Within HSE06 on r2SCAN geometries, a Zn atom (bonded to 4 O at 1.86 to 2.03 Å) in amorphous Ga-Zn oxide (Ga:Zn = 1:2) (defect-free, quenched sample 4) (remark: such values missed their lab check; a learned potential made the glass; the sign means little, as η is near 1) is found to have a ⁶⁷Zn C_Q of 30.7 MHz.
MoBr4 + SiH2Cl2 → MoHBr3 + SiHBrCl2 (gas-phase ligand exchange) was studied in transition-state theory with Eckart tunneling on ωB97M-V//ωB97X-D3(BJ) (remark: not checked against measurements; part of the path wasn't followed, so the barrier may be higher), where its base-10 logarithm of the limiting high-pressure rate constant k_∞ in cm³ molecule⁻¹ s⁻¹ at 100 °C equals -27.9, its base-10 logarithm of the limiting high-pressure rate constant k_∞ in cm³ molecule⁻¹ s⁻¹ at 200 °C equals -25.1, its base-10 logarithm of the limiting high-pressure rate constant k_∞ in cm³ molecule⁻¹ s⁻¹ at 300 °C equals -23.3 and its base-10 logarithm of the limiting high-pressure rate constant k_∞ in cm³ molecule⁻¹ s⁻¹ at 400 °C equals -22.0.
The O atom (of those within 4 Å) whose 1s level changes most at an O vacancy (charge +2) in amorphous In-Ga-Zn-O (In:Ga:Zn = 1:3:6) was studied in r2SCAN with half a core hole (remark: such values missed their lab check; a learned potential made the glass; some sites aren't minima in HSE06; most sites include a lasting rearrangement of the glass), where its site-averaged O K-edge XANES onset energy (37 sites, 0.25 Mb cross-section criterion, 1 eV broadening, energy scale aligned with the measured ZnO peak) equals 532.00 eV, its lowest O K-edge XAS onset energy among 37 sites (at a cross section of 0.25 Mb, broadened by 1 eV, aligned to the experimental ZnO peak) equals 531.02 eV, its O K-edge XANES onset energy (maximum across 37 sites, 0.25 Mb cross-section criterion, 1 eV broadening, energy scale aligned with the measured ZnO peak) equals 532.77 eV, its variability (1 SD) of the O K-edge absorption threshold across 37 sites equals 0.49 eV, its mean O K-edge onset energy of the 4 sites coordinated by 2 Ga and 1 Zn (at a cross section of 0.25 Mb, 1 eV broadening, aligned to the experimental ZnO peak) equals 532.38 eV and its mean O K-edge onset energy of the 3 sites coordinated by 2 Ga and 2 Zn (at a cross section of 0.25 Mb, 1 eV broadening, aligned to the experimental ZnO peak) equals 532.38 eV.
polar α-In2Se3-type monolayer Ga2Te3 covered with a monolayer of GaS (2×2 on √3×√3 cells, rotated by 30°, the polar layer strained to fit, the polar layer's dipole towards GaS, which lies on its fourfold side) was studied in rev-vdW-DF2 (remark: not checked against measurements), where its ΔE_C (GaS − polar layer) equals 0.481 eV and its E_C of GaS relative to E_vac on the polar-layer side of the stack equals -4.659 eV.
An O atom (of a hydroxyl; neighbours Zn at 2.06 Å (which has 4 O), In at 2.23 Å (6 O), In at 2.31 Å (6 O); H at 0.980 Å; 0.98 Å from the defect) at interstitial H (charge +1; as a hydroxyl; nearest metals In at 2.6 Å, Zn at 2.6 Å, In at 2.7 Å, In at 3.1 Å and In at 3.2 Å) in amorphous In-Zn oxide (In:Zn = 2:1) (1 eV broadening, energy scale calibrated to ZnO's measured peak) was studied in r2SCAN with a full core hole (remark: such values missed their lab check; a learned potential made the glass; includes a lasting rearrangement of the glass), where its O K-edge absorption onset at a cross section of 0.25 Mb equals 533.48 eV, its center of mass of the O K-edge XAS spectrum between 528 and 548 eV equals 539.39 eV and its O K-edge XAS peak position (only peak) equals 538.0 eV.
WOF4 + SiH(CH3)3 → WH(O)F3 + SiF(CH3)3 (gas-phase ligand exchange) was studied in ωB97X-D3(BJ), where its S(products) − S(reactants) at 298 K and 1 bar equals 16.3 J/(mol K) and its change in zero-point energy on reaction equals -0.5 kJ/mol.
an As dangling bond (backed by three Ga) near the interface of HfO2 on GaAs(110) (1.2 Å into the GaAs from interface 2, the lower (110) face of GaAs against HfO2, total charge +1, reaction: As-H → bare As + H in a nearby bond) was studied in r2SCAN + transition-state theory with a kT/h prefactor (remark: one path at one site in one model; the bonds that change differ from those named; a carrier stays in the bands, so the reacting atoms have another charge; not checked against measurements), where its common logarithm of the forward rate coefficient in s⁻¹, with zero-point correction, at 125 °C equals -3.1, its common logarithm of the forward rate coefficient in s⁻¹, with zero-point correction, at 400 °C equals 3.7, its log10 of the reverse-reaction rate per second with zero-point vibrational energy correction, 125 °C equals -3.2 and its log10 of the reverse-reaction rate per second with zero-point vibrational energy correction, 400 °C equals 3.6.
Si–Si bond scission by HF2⁻ in water for the silicon model cluster Si(SiH3)F2–SiH3 (no further explicit waters, etchant at 1 mol/L, associative path) was studied in ωB97M-V/SMD//B3LYP-D4 (remark: this method missed its lab check; no saddle was found, so a constrained structure stands in for it; with so few waters the separated reactants lie too high, so the etchant seems too reactive), where its TS1 electronic energy relative to the free reactants (Si-F bond forms) equals -21.9 kJ/mol.
The S–vacancy complex (SP–VGa) in GaP (charge 0, spin 1, about C3v symmetry, nucleus: S with 3 Ga at 2.35 Å, part of the defect, 3.81 Å from the atom with the most spin) was studied in PBEsol on HSE06 geometries (remark: the isotropic part lacks core polarization), where its isotropic component of the sulfur-33 hyperfine interaction equals -0.97 MHz and its ³³S anisotropic hf interaction constant b (A_parallel = a_iso + 2b) equals -0.12 MHz.
Within HSE, H interstitial near the interface between Al2O3 and As-terminated GaAs(001) (7.3 Å into the GaAs from interface 2, the lower As-terminated (001) face of GaAs against Al2O3, bonded to 1 As + 1 Ga at charge +1, bonded to 1 Ga at charge -1, Fermi level at the VBM of GaAs, against H2 molecules) (remark: one site in one model; not checked against measurements) is found to have an E_form(q = +1) of 0.74 eV and an E_form(q = 0) of 1.84 eV.
Within one-shot HSE06 on r2SCAN+rVV10 orbitals and geometries, a freestanding Hf0.5Zr0.5O2 membrane with (-111) faces and 6 cation layers, derived from the monoclinic P21/c polymorph (Hf and Zr in alternate planes, bare, doped with 1 Y for Hf and 1 interstitial H per 44 Å² cell, dopants in the outermost cation layer) (remark: not checked against measurements) is found to have an E_sol (bixbyite Y2O3 and H2O consumed, monoclinic HfO2 released) of -1.533 eV per Y.
Within LDA, layered hexagonal phase of Al0.75Sc0.25N containing magnesium at 4.17% and zirconium at 4.17% of the cation sites, constrained to stay flat (stress-free, one quasi-random Al32Sc12Zr2Mg2N48 cell) (remark: not checked against measurements) is found to have a relative energy with respect to the wurtzite phase of 40.1 meV per formula unit.
Within all-electron r2SCAN ΔSCF on r2SCAN+rVV10 geometries, a Si atom (bonded to 2 Cl) of gaseous silicon dichloride (SiCl2) (isolated molecule) is found to have a Si 2p3/2 BE shift from Si with 4 bonded H neighbors in SiH4 vapor of 1.93 eV.
a stack of MoS2, WS2 and WS2 (bottom to top) in AbA BcB CaC stacking (sites lettered from the bottom, anions in capitals, strained to a common lattice) was studied in optB86b-vdW (remark: not checked against measurements; this method probably binds layers somewhat too strongly), where its areal binding energy per interlayer interface equals 24.98 meV/Å².
An H atom (neighbours In at 1.86 Å (which has 4 O), In at 2.06 Å (5 O), In at 2.33 Å (5 O); nearest O at 2.53 and 2.63 Å) at an O vacancy holding one H (charge +1; as H on metal; the missing O was bonded to 3 In; nearest metals In at 2.0 Å, In at 2.0 Å, In at 2.2 Å, Zn at 3.3 Å and In at 3.6 Å) in indium zinc oxide (amorphous, 5 In per 1 Zn) was studied in HSE06 on r2SCAN geometries (remark: such values missed their lab check, which had only other elements; a learned potential made the glass), where its ²H quadrupole coupling constant C_Q equals 0.056 MHz and its quadrupolar asymmetry equals 0.28.
Si-Ge bond oxidation by H2O2 + HF in water (SiGe, cluster model SiH(OH)2-GeH3) (3 further explicit waters, etchant at 1 mol/L, its parts already together, multistep oxidation) was studied in PBE0-D3(BJ)/SMD//B3LYP-D4 (remark: this method missed its lab check; ωB97M-V's barriers for Ge and SiGe are far above those from measured etch rates), where its largest free energy barrier at 25 °C measured from the reactants or any preceding minimum equals 68.6 kJ/mol and its per-bond log10 TST rate (rate in s⁻¹) for 1 M preassociated etchant at T = 25 °C equals 0.8.
A Ga atom (neighbours O at 1.81, 1.82, 1.83 and 1.89 Å; nearest metal Ga at 3.14 Å; 2.42 Å from the defect) at interstitial H (charge +1; as a hydroxyl; nearest metals Ga at 2.4 Å, Ga at 2.4 Å, Ga at 2.8 Å, Ga at 3.0 Å and Ga at 3.1 Å) in gallium zinc oxide (amorphous, 5 Ga per 1 Zn) was studied in LAK on r2SCAN geometries (remark: such values missed their lab check; a learned potential made the glass), where its quadrupole interaction constant C_Q of the ⁷¹Ga nucleus equals 14.9 MHz and its quadrupolar asymmetry equals 0.69.
Within DD-PBE0 on HSE06 geometries, the vacancy–vacancy complex (VO–VO) in InGaZnO4 (P2/m) (Ga and Zn ordered in rows, charge +1, spin 1/2, on the O site with 3 In and 1 Zn at a mean 2.12 Å and the O site with 3 In and 1 Zn at a mean 2.12 Å, about C2h symmetry, nucleus: In with 5 O at 2.12 to 2.20 Å, with the most spin, mean of 2 alike) (remark: this charge is never the stable one; the isotropic part lacks core polarization) is found to have a ¹¹⁵In isotropic hyperfine constant of 1126 MHz and an axial hyperfine parameter b for indium-115 (with A∥ = a + 2b) of 32.3 MHz.
Within binary-encounter-Bethe (BEB) theory on G0W0 levels//ωB97X-D3(BJ), gaseous HfBr3 (name: hafnium tribromide) (remark: not checked against measurements) is found to have a peak value of the total electron ionisation cross-section Q_ion of 17.2 Å² and a position of the maximum in the electron ionisation cross-section of 60 eV.
the reaction CH3C(CH2)CH3* → CH3C(CH2)CH2* + H* on Al-terminated Ni2Al3(10-11) was studied in rev-vdW-DF2 (remark: not checked against measurements), where its energy change of the surface reaction, each species adsorbed on its own equals -0.11 eV.
Within HSE06 on r2SCAN geometries, an O atom (bonded to 1 In and 3 Zn; 3.26 Å from the defect) at an O vacancy with one H 3.2 Å away (charge -1; as H on metal; the missing O was bonded to 1 In, 1 Ga and 1 Zn; the metals nearest to the vacant site are In at 1.7 Å, In at 2.0 Å, In at 2.3 Å, Zn at 2.3 Å and Zn at 3.7 Å) in amorphous In-Ga-Zn-O (In:Ga:Zn = 5:1:6) (remark: such values missed their lab check; a learned potential made the glass; the structure isn't a minimum in HSE06; metals trap two of the electrons, and in HSE06 such forms are almost never as stable as charge +1) is found to have a nuclear quadrupole coupling constant C_Q of ¹⁷O of 2.32 MHz.
Within RPBE, Pt(111)-supported Re4 cluster (lowest form found, unreacted with the surface) (remark: the same calculation in r2SCAN+rVV10 missed its lab check) is found to have a binding energy per atom relative to isolated adatoms (positive = bound) of 0.94 eV, an adatom detachment energy (one atom, final state an isolated adatom) of 1.54 eV, an E/atom above the bulk metal of 1.58 eV, an average binding energy per atom of the supported cluster, free-atom reference (positive = bound) of 5.46 eV and a reaction energy for dissociation into adsorbed fragments of 2 and 2 atoms of 2.09 eV.
An Ag-on-Al substitution (AgAl) in AlSb was studied in DD-RSH-CAM (remark: this charge state isn't settled), where its nearest-neighbour Ag–Sb distance, charge state +1 equals 2.69 Å and its displacement of Ag from the lattice site in charge state +1 equals 0.01 Å.
Within r²SCAN, a Cl-on-O substitution (ClO) in alpha-Al2O3 (net spin 1 μB at charge 0 and 0 μB at charge -1) (remark: one charge is never the lowest (negative U); from an extrapolated curve; such barriers missed their lab check, and real ones can be far lower) is found to have an activation barrier for capture of an electron at charge 0, Marcus model of 0.18 eV.